DFT results

SnSSe, free-standing 2D crystal, in-plane strain: +4.8%, biaxial
functional: GGA-PBEsol
remark: doubtful
IP: 6.46 eV

In2SeS, sheet
functional: optB88-vdW
IP: 6.39 eV

GST124, free-standing 2D crystal, in-plane strain: +3%, biaxial
functional: WC
remark: doubtful
IP: 4.86 eV

PbSnSSe, free-standing 2D crystal, in-plane strain: +1.5%, biaxial
functional: HSE06@PBE
remark: doubtful
IP: 3.92 eV

Sn₃S₅Se, free-standing 2D crystal
functional: r²SCAN
remark: doubtful
IP: 6.76 eV

Al₂SeS, free-standing 2D crystal
functional: HSE
remark: doubtful
IP: 6.66 eV

NbOBrI, free-standing 2D crystal
functional: GGA-PBE
IP: 5.33 eV

GaS, sheet, +1.6% uniaxial strain in its plane, at right angles to a shortest lattice vector
functional: r²SCAN
IP: 6.47 eV

MoS2, sheet, +0.5% biaxial strain in its plane
functional: GGA-PBEsol
IP: 6.00 eV

Ge2SSe, sheet
functional: GGA-PBE
IP: 4.68 eV

BiAgCl₄, free-standing 2D crystal
functional: r²SCAN
IP: 6.46 eV

GaInSe₂, free-standing 2D crystal, lattice fixed to that of InGaS₂
functional: PBE0@PBE
remark: doubtful
IP: 6.16 eV

In2GaAlSe6, sheet, +1.5% biaxial strain in its plane
functional: GGA-PBEsol
IP: 5.54 eV

sodium tetraiodoindate, free-standing 2D crystal
functional: PBE0@PBE
IP: 7.31 eV

bismuth sulfobromide, free-standing 2D crystal, in-plane strain: -1.5%, biaxial
functional: HSEsol
remark: doubtful: the k-points may have missed a band edge, or a crossing of bands
IP: 7.23 eV

indium monosulfide, free-standing 2D crystal, uniaxial ΔL/L_0 = -1.5% along the in-plane direction orthogonal to a shortest lattice vector
functional: PBE+SOC
IP: 6.28 eV